Within rev-vdW-DF2, the band of the Ge-H stretch of GeH bonded to three Si (one mode per cell) at the reacting site after the step SiH2Cl2(g) → SiHCl2* + H* (at neighbouring atoms of two dimers in one row (bare Ge and bare Ge)) on clean, 2×1-reconstructed (001) face of silicon (in-plane cell area of 2.4 nm²) (remark: not checked against measurements; the product may have lower forms) is found to have an out-of-plane IR intensity per cell of 15 km/mol. The band of the antisymmetric C-H stretch of CH3 bonded to N (the higher in wavenumber of 2 such; 3 modes per cell) at the reacting site before the step O-H* + O-Hf(NEtMe)3* → (O)2Hf(NEtMe)2* + HNEtMe (earlier: Hf(NEtMe)4 binds at O-H and loses NEtMe as HNEtMe) on a-SiO2 (4.1 OH/nm²) (in-plane cell area of 1.5 nm²) was studied in GGA-PBEsol (remark: not checked against measurements; one small patch, and a learned potential made the glass; rough, from few k-points), where its in-plane IR intensity per cell (x + y) equals 12 km/mol.